Computed values

| crystal | system | method | remark | F 1s binding energy (referenced to the Fermi level, calibrated to one measured line) [eV] |
|---|---|---|---|---|
| pristine W(110) | F atom (in F4Mo; bonded to Mo) of reacted MoF6 (split into F4Mo (on W) and 2 × F (on W)), coverage 0.88 per nm² | r²SCAN ΔSCF on r²SCAN+rVV10 geometries | its lab check passed, but had no case like this; other products may be lower | 683.50 |